Simulation summary

Crystal	System	Theory	Remark	Binding energy Eb of the carbon 1s level with respect to the vacuum level of the surface without adsorbates (calibrated to one measured line) [eV]
HfO2(-111) (monoclinic, hydroxylated, 2.3 terminal OH nm⁻² + 2.3 bridging OH nm⁻²)	C atom (bonded to 3 H and Hf) of intact adsorbed HfCp2Me2, adsorption density 0.76 nm⁻²	r2SCAN ΔSCF on r2SCAN+rVV10 geometries	its lab check passed, but had no case like this	288.30